Calculated properties

crystal	space group	functional	diffusion Monte Carlo cohesive energy [eV per atom]	observed
cubic Li2 O1	No. 225	diffusion Monte Carlo on cohesion (with LDA's fixed nodes)	4.03	cohesive energy 4.04 eV per atom (cubic, atomization enthalpy at 298 K, thermochemical cycle)
orthorhombic Al1 P1 S4	No. 23	diffusion Monte Carlo on cohesion (with LDA's fixed nodes)	3.83	-
rhombohedral Al4C3	No. 166	diffusion Monte Carlo on cohesion (with LDA's fixed nodes)	5.53	-
Ba3SiSe5	P63mc	diffusion Monte Carlo on cohesion (with LDA's fixed nodes)	4.41	-
orthorhombic F3 I1	No. 62	diffusion Monte Carlo on cohesion (with LDA's fixed nodes)	2.17	-
tetragonal N2 Na1 Sb1	No. 122	diffusion Monte Carlo on cohesion (with LDA's fixed nodes)	3.39	-
calcite-type AlBO3	No. 167	diffusion Monte Carlo on cohesion (with LDA's fixed nodes)	6.58	-
BeB2	F-43m	diffusion Monte Carlo on cohesion (with LDA's fixed nodes)	5.08	-
wurtzite SiC	-	diffusion Monte Carlo on cohesion (with LDA's fixed nodes)	6.51	SiC (phase not stated): cohesive energy 1230 kJ/mol
c-BN	-	diffusion Monte Carlo on cohesion (with LDA's fixed nodes)	6.83	cohesive energy 6.5 eV per atom (cubic, corrected for zero-point energy)
monoclinic B24 C3 O2	No. 8	diffusion Monte Carlo on cohesion (with LDA's fixed nodes)	6.38	-
monoclinic Sr1 Te4 Y2	No. 12	diffusion Monte Carlo on cohesion (with LDA's fixed nodes)	4.76	-
monoclinic C2 Sr1	No. 12	diffusion Monte Carlo on cohesion (with LDA's fixed nodes)	5.82	-
triclinic B3 Mg1 N3 Se1	No. 2	diffusion Monte Carlo on cohesion (with LDA's fixed nodes)	5.99	-
cubic Br3 Cs4 Si1	No. 217	diffusion Monte Carlo on cohesion (with LDA's fixed nodes)	3.09	-
Y2S3	R-3c	diffusion Monte Carlo on cohesion (with LDA's fixed nodes)	5.87	Y2S3 (P21/m): cohesive energy 5.91 eV per atom (heats of formation)
Mg3SbN	Pm-3m	diffusion Monte Carlo on cohesion (with LDA's fixed nodes)	3.10	-
monoclinic Ba1 P3	No. 12	diffusion Monte Carlo on cohesion (with LDA's fixed nodes)	3.69	-
monoclinic H1 N5 O1 Si4	No. 8	diffusion Monte Carlo on cohesion (with LDA's fixed nodes)	5.84	-
hexagonal C1 Ca1 Cl1 Sc1	No. 186	diffusion Monte Carlo on cohesion (with LDA's fixed nodes)	4.77	-
tetragonal Be8 C5 Si1	No. 115	diffusion Monte Carlo on cohesion (with LDA's fixed nodes)	5.23	-
rhombohedral I1 Na1 O3	No. 161	diffusion Monte Carlo on cohesion (with LDA's fixed nodes)	2.97	-
monoclinic P4 S5	No. 4	diffusion Monte Carlo on cohesion (with LDA's fixed nodes)	3.27	-
orthorhombic Ca1 N2 Si1	No. 64	diffusion Monte Carlo on cohesion (with LDA's fixed nodes)	5.40	-